Calculated properties

## Pb2CGe in P-4m2
r²SCAN results
energy of formation: 0.98 eV/atom